Computed values

Compound; Space group; Case; Theory; Remark; Result
gas-phase protolysis Cu(iPr-amd) + CH3CH(CH3)OH → Cu(CH3CH(CH3)O) + HiPr-amd; -; HiPr-amd: N,N'-diisopropylacetamidine, iPr-amd: N,N'-diisopropylacetamidinate; collision-limit rate theory on ωB97M-V//ωB97X-D3(BJ); "this method missed its lab check on rates; no saddle was found, and the real rate may be far lower; the pair may be trapped as a complex"; "common logarithm of an upper bound on the high-pressure-limit reaction probability per collision at 100 °C -6.8; common logarithm of an upper bound on the high-pressure-limit reaction probability per collision at 200 °C -5.3; common logarithm of an upper bound on the high-pressure-limit reaction probability per collision at 300 °C -4.4; common logarithm of an upper bound on the high-pressure-limit reaction probability per collision at 400 °C -3.7"
α-cristobalite SiO₂(101) slab with single (Q3) silanols at a coverage of 4.9 nm⁻²; -; "C atom (in C3H9O4Si; bonded to 3 H and O; one of 2 alike) of the adsorbed product of the step O-SiMe2(OMe)* + O3 → O-SiMe(OMe)(OOOMe)* (earlier: SiMe2(OMe)2 binds at O-H and loses OMe as MeOH), areal coverage of 0.61 per square nanometer"; PBEsol ΔSCF on r2SCAN+rVV10 geometries; "not checked against measurements; the product may have lower forms"; core-level C 1s binding-energy shift (relative to C bonded to 3 H and O in gaseous SiMe2(OMe)2) 0.00 eV
ZrH₃Cl + BH₃ → ZrH₄ + BH₂Cl (gas-phase ligand exchange); -; -; collision-limit rate theory on ωB97M-V//ωB97X-D3(BJ); "not checked against measurements; no saddle was found, and the real rate may be far lower; the pair may be trapped as a complex"; "common logarithm of an upper bound on the second-order rate coefficient in cm³ molecule⁻¹ s⁻¹ at 100 °C in the infinite-pressure limit -26.7; common logarithm of an upper bound on the second-order rate coefficient in cm³ molecule⁻¹ s⁻¹ at 200 °C in the infinite-pressure limit -23.0; common logarithm of an upper bound on the second-order rate coefficient in cm³ molecule⁻¹ s⁻¹ at 300 °C in the infinite-pressure limit -20.6; common logarithm of an upper bound on the second-order rate coefficient in cm³ molecule⁻¹ s⁻¹ at 400 °C in the infinite-pressure limit -18.9"
monoclinic hafnium oxide; P2₁/c; fluorine–magnesium complex (F_O–Mg_Hf), charge 0, spin 1/2, on the O site with 3 Hf at a mean 2.08 Å, about C1 symmetry, nucleus: Mg with 1 F at 2.07 Å and 6 O at 2.13 to 2.40 Å, part of the defect, 2.17 Å from the atom with the most spin; PBEsol on HSE06 geometries; "this charge is never the stable one; the isotropic part lacks core polarization"; "A_iso(²⁵Mg) 1.99 MHz; b(²⁵Mg) = (A∥ − a)/2 -0.18 MHz"
reaction Mo((CH₃)₃CN)2(N(CH₃)₂)2* → Mo((CH₃)₃CN)(N(CH₃)₂)2* + (CH₃)₃CN* on Mo(321) precovered with 7.8 O per nm²; -; simulation cell of 1.67 nm² in the surface plane; harmonic transition-state theory on rev-vdW-DF2; "this method missed its lab check on clean surfaces' barriers; the layer rearranges into a higher form than its reference, and a lower one may exist; it may split as it lands; may be too fast, as any rise to the separated fragments isn't counted"; "lg(k_fwd/s⁻¹) at 200 °C 8.4; lg(k_fwd/s⁻¹) at 300 °C 9.4; lg(k_fwd/s⁻¹) at 400 °C 10.1"
4H-silicon carbide; -; gallium–oxygen complex (Ga_Si–O_C), 4H polytype, charge +1, on the Si site with 4 C at 1.89 to 1.90 Å and the C site with 4 Si at 1.88 to 1.90 Å, atom: C with 3 Si at 1.85 to 1.88 Å and 1 Ga at 1.94 Å, 1.9 Å from the defect; r2SCAN meta-GGA; -; "ground-state Bader charge of C -2.51 e; change in C Bader charge relative to the perfect crystal 0.26 e"
Al₂SiO₅ (amorphous); -; reaction Al-O + HBr → Al-Br + H-O of one molecule with one Al-O bond, lowest located in a site search for this bond type; r2SCAN on r2SCAN+rVV10 geometries; "the same calculation in r2SCAN+rVV10 missed its lab check on reaction energies; a learned potential made the glass; the search is unsure in glasses with a metal"; energy change on reaction, starting from the free gas and the gas-free glass (negative when favoured) -0.51 eV
polar orthorhombic (space group No. 29) ZrO₂ co-substituted with Y (3.12% of cation sites) and Gd (3.12% of cation sites) plus compensating O-site vacancies (1.56% of O sites); -; no applied stress, random alloy modelled by one Zr₃₀YGdO₆₃ SQS, single-domain, axis convention: 1 the longest axis, 3 parallel to P on the fluorite-referenced branch; r2SCAN+rVV10; not checked against measurements; "e33 piezoelectric coefficient -1.59 C/m²; e31 piezoelectric coefficient -1.33 C/m²; e32 piezoelectric coefficient -1.84 C/m²; e15 piezoelectric coefficient -0.19 C/m²; e24 piezoelectric coefficient 0.69 C/m²"
zinc-blende cadmium telluride; -; substitutional hafnium on the cadmium site (Hf_Cd); r2SCAN+rVV10 with HSE06 band edges; a further charge may be stable; "highest thermodynamically stable charge state 2 e; minimum stable charge state 0.00 e"
orthorhombic iridium monosilicide; Pnma; substitutional calcium on the iridium site (Ca_Ir); PBEsol on r2SCAN geometries; not checked against measurements; solution energy of Ca relative to bulk Ca and bulk Ir 1.91 eV
alpha-Al2O3; R-3c; Cr on Al's site, charge -1, 4 unpaired electrons, no free-carrier scattering, 1e20 defects/cm³, averaged over directions; PBEsol (partly with r2SCAN force constants) + T-matrix and Boltzmann transport; "the same calculation in r2SCAN missed its lab check on dopants that give free carriers; leaves out scattering by the defect's spin or reorientation; sensitive to a small gap between the defect's levels"; lattice thermal conductivity κL at room temperature in the mass-only approximation for defect scattering 34.2 W/(m·K)
the gas-phase protolysis TaCp(CO)4 + PH3 → Ta(PH2)(CO)4 + CpH; -; -; r2SCAN-D4//ωB97X-D3(BJ); "the same calculation in ωB97M-V missed its lab check on activation energies; the saddle lies below the separated products"; Δ‡H at 298 K (singlet PES, referenced to separated reactants) 171.4 kJ/mol
Al; Fm-3m; randomly placed Ag atoms on Al sites, 5.8 per 100 lattice sites, atoms at rest, averaged over directions; r2SCAN + Kubo-Greenwood on PBEsol geometries; -; "ρ0 5.4 μΩ-cm; specific residual resistivity of the defects ρ0/c 0.94 μΩ cm per % of sites"
A-lanthanum oxide; -; strontium–hydrogen complex (Sr_La–Hᵢ), charge -1, spin 1/2, about Cs symmetry, nucleus: O with 4 La at 2.34 to 2.45 Å and 1 H at 2.50 Å, 2.5 Å from the atom with the most spin, mean of 3 alike; HSE06 hybrid DFT; this charge is never the stable one; "isotropic ¹⁷O HFCC -10.6 MHz; anisotropic part b of the ¹⁷O hyperfine interaction (A∥ = a_iso + 2b) -8.62 MHz; CQ(¹⁷O) -0.47 MHz; EFG asymmetry parameter η 0.54; spin-up minus spin-down electron count in the atom's Voronoi cell 0.047 electrons; s-orbital spin population in the atom's PAW sphere 0.002 electrons"
reaction Ir(EtCp)(chd)* → Ir(cyclo[CH2CHCHCHCHCH])(EtCp)* + H* on Ir(211) precovered with 7.7 NH per nm²; -; 1.82 nm² cell, chd: 1,3-cyclohexadiene; harmonic transition-state theory on r2SCAN+rVV10//rev-vdW-DF2; "the same calculation in rev-vdW-DF2 missed its lab check on clean surfaces' barriers; may be too fast, as any rise to the separated fragments isn't counted"; common logarithm of the reaction probability per surface collision from the gas phase at 300 °C, layer blocking not included 0.0
amorphous In-Ga-Zn oxide (In:Ga:Zn = 10:1:1); -; "In atom (bonded to 6 O; 2.35 Å from the defect) at an O vacancy (charge +2; the missing O was bonded to 3 In and 1 Ga; nearest metals Ga at 2.0 Å, In at 2.3 Å, In at 2.4 Å, In at 2.9 Å and In at 3.5 Å)"; HSE06 on r2SCAN geometries; "such values missed their lab check, which had only other elements; a learned potential made the glass; includes a lasting rearrangement of the glass; the sign means little, as η is near 1"; C_Q(¹¹⁵In) -264 MHz
dissociation of adsorbed CH₂CHCH₂O into adsorbed CH₂CHCH₂ and O on Ni(111); -; -; harmonic transition-state theory on optB88-vdW//rev-vdW-DF2; the same calculation in rev-vdW-DF2 missed its lab check on barriers; "lg(k_fwd/s⁻¹) at 200 °C 8.6; lg(k_fwd/s⁻¹) at 300 °C 9.4; lg(k_fwd/s⁻¹) at 400 °C 10.0; log10 of the site-normalized backward rate constant in s⁻¹ at unit coverages, 300 °C 3.2"
WN; Pm-3m; interstitial K; r2SCAN meta-GGA; -; "Bader charge on K 0.52 e; local magnetic moment on K 0 μB; relaxation volume 11.0 Å³; closest K-N contact 2.24 Å"
Ru solute at the Σ17(410)[001] STGB in fcc Cu; -; occupying Cu lattice sites, 3.79 solutes per nm²; PBEsol + Landauer transport; "the same calculation in r2SCAN missed its lab check on pure metals' clean boundaries; what a magnetic solute adds depends strongly on the functional; the functionals differ on the solute's moment; may not be converged; its magnetic state is unsure"; "spin-resolved specific resistance (spin up) 1.07 fΩ m²; AR_↓ 1.07 fΩ m²"
bare Ge(100), with buckled dimers (p(2×2)); -; "C atom (in C9H17N2Zr; bonded to H, 2 C and Zr; one of 5 alike) of the adsorbed product of the step ZrCp(NMe2)3 → Zr(C5H5)(NMe2)2* + NMe2*, coverage 0.78 per nm²"; PBEsol ΔSCF on r2SCAN+rVV10 geometries; "its lab check passed, but had no case like this; the product may have lower forms; less sure, as electrons probably drifted into a level that the hole pulls down"; EB(C 1s) (adsorbate-free surface E_vac = 0, calibrated to one experimental line) 289.90 eV
an extra Nb atom in amorphous NbN; -; relaxed from the largest voids, mean over sites; RPBE on r2SCAN geometries; "not checked against measurements; a learned potential made the glass; an estimate, as the glass settled further at some sites; the glass settled further at some sites"; solution energy with bulk niobium as the reference state 0.07 eV
orthorhombic titanium disilicide; Fddd; randomly placed Cr atoms on Ti sites, defect concentration 36% on the Ti sublattice, 11.9 per 100 sites overall, FM starting configuration; DFT (PBEsol); -; "ρ_calc 4.50 g/cm³; relative volume difference from the pristine crystal with the same number of sites (uncertain by 0.5 percentage points or more) -5.8 %"
rutile germanium dioxide; -; substitutional silver on the germanium site (Ag_Ge), spin-polarized, total moment 0 μB at charge state +1 and 1 μB at charge state 0, not the lowest-energy structure but a metastable one at charge state +1; HISS; such values missed their lab check; "relaxation energy in charge state +1, from the equilibrium geometry of charge state 0 0.96 eV; Huang–Rhys factor in charge state +1, starting from the geometry of charge state 0 13; effective phonon energy at charge +1, +1/0 configuration coordinate 65 meV; relaxation energy in charge state 0, from the equilibrium geometry of charge state +1 1.05 eV; Huang–Rhys factor in charge state 0, starting from the geometry of charge state +1 14; effective phonon energy at charge 0, +1/0 configuration coordinate 67 meV"
amorphous In-Zn oxide (In:Zn = 5:1); -; "O atom (bonded to 4 In; to 3 In without the defect; 3.33 Å from the defect) at an O vacancy holding two H (charge +2; as one H on metal and a hydroxyl; the missing O was bonded to 2 In and 1 Zn; nearest metals Zn at 1.9 Å, In at 2.3 Å, In at 2.5 Å, Zn at 2.7 Å and In at 3.4 Å)"; LAK on r2SCAN geometries; "such values missed their lab check; a learned potential made the glass"; oxygen-17 quadrupolar coupling C_Q -2.06 MHz